Calculations on tetragonal GaAlPd2 in P4/mmm with r²SCAN+rVV10 yield a volume of 14.2 Å³ per atom.
Calculations on Be2ZnSe3 in Cc (+3.6% biaxial strain in the (001) plane) with PBEsol yield a lowest optical phonon at the zone centre (negative if imaginary) of 73.88 cm⁻¹, a mean electronic relative permittivity of 6.535 and a long-wavelength refractive index (mean over directions) of 2.556.
Calculations on cubic InIr2Mg in Fm-3m with r²SCAN yield a density of states within about 0.2 eV of the Fermi level of 0.270 states/eV per atom, a mean Fermi velocity of 9.637 10⁵ m/s, a shear modulus (Hill average) of 91.54 GPa, a Young's modulus (Hill average) of 235.7 GPa, an elastic constant C11 of 270.9 GPa and an elastic constant C12 of 141.8 GPa.
With HSE03, we obtain for rhombohedral Sc2ZnO in R3m a density of states within about 0.2 eV of the Fermi level of 0.578 states/eV per atom and a mean Fermi velocity of 3.116 10⁵ m/s.
Calculations on orthorhombic In2Ge2Ga2Te3Se3 in Amm2 with WC (remark: doubtful: it includes the strain energy of another functional's geometry) yield an energy of mixing from InGeGaTe3 and InGeGaSe3 in the I4mm structure of 14.12 meV/atom.
With r²SCAN, we obtain for AuCd2Ga in R3m a density of 9.391 g/cm³, a mean distance to the nearest neighbour of 2.711 Å, a lattice constant a of 4.608 Å, a lattice constant c of 14.18 Å and a mean distance from the Cd site to its first shell of neighbours of 3.017 Å.
With PBEsol, we obtain for monoclinic NiCo3Rh2 in C2/m (remark: without LO-TO splitting) a highest zone-center phonon of 279 cm⁻¹.
Calculations on tetragonal LiPtTi4 in P4/mmm with BEEF-vdW yield a density of states within about 0.2 eV of the Fermi level of 0.597 states/eV per atom.
With PBEsol, we obtain for tetragonal PbSn4Se5 in I4/m (at 2 GPa) a lowest optical phonon at the zone centre (negative if imaginary) of 43.23 cm⁻¹.
With PBEsol, we obtain for hexagonal Zn2C in P63/mmc a volume of 13.7 Å³ per atom.
Calculations on A15 AuTa3 (+1% uniaxial strain along [001], other dimensions held) with PBEsol yield a lowest optical phonon at the zone centre (negative if imaginary) of 70.77 cm⁻¹.
Calculations on CdCN2 in I-42d with PBEsol yield a shear modulus (Hill average) of 11.88 GPa, a Young's modulus (Hill average) of 33.08 GPa, an elastic constant C11 of 50.62 GPa, an elastic constant C12 of 37.39 GPa and an elastic constant C13 of 65.13 GPa.